When Al2B3N3P2 in I-4m2 is calculated with rSCAN, the E_f is -0.48 eV/atom.
When NiMg3 in Pm-3m is calculated with DFT-PBEsol, the E_f is 0.03 eV/atom.
When MgZnSn2P4O16 in C2/m is calculated with DFT-r2SCAN, the E_f is -2.34 eV/atom.
We ran AM05 on V2Al in Cmcm and found that its E_f is -0.15 eV/atom.